transition-state theory on optB88-vdW//r²SCAN+rVV10 predicts that the reaction Ru(tmm)(CO)3 → Ru(tmm)(CO)2* + CO* (Ru(tmm)(CO)3 = tricarbonyl(trimethylenemethane)ruthenium) at a full inhibitor layer of bis(dimethylamino)dimethylsilane (bound by SiMe2(NMe2)2 → SiC6H17N2* + ½ H2; 1.9 per nm²), less one molecule per cell, on clean ruthenium (0001) surface (surface cell area 1.57 nm², p = 10 Pa) (remark: not checked against measurements; from a constrained structure, not a true saddle; with estimated vibrations) has a log10 of the reverse rate constant in s⁻¹ (250 °C) of 11.4 and a log10 of the forward rate per site in s⁻¹, ignoring the reverse reaction (250 °C) of 4.2.
PBE0-D3(BJ)//ωB97X-D3(BJ) gives the gas-phase dissociation Si(vinyl)F2 → SiF2 + C2H3 (remark: not checked against measurements) a bond dissociation energy at 0 K of 2.23 eV.